DFT results

According to r²SCAN+rVV10, the reaction Si2H6(g) → Si2H5* + H* (dissociative adsorption) at the two atoms of one dimer (bare Ge and bare Ge) on clean germanium (001) 2×1 surface under an equibiaxial in-plane strain of −3.0% (lateral cell area of 2.41 nm²) has a d(Si–Ge) at the TS (bond formed) of 2.83 Å, a d(H–Ge) at the TS (bond formed) of 1.60 Å, a TS bond length of the Si–H bond that is cleaved of 1.99 Å and a ν_i(TS), lower bound of 174 1/cm.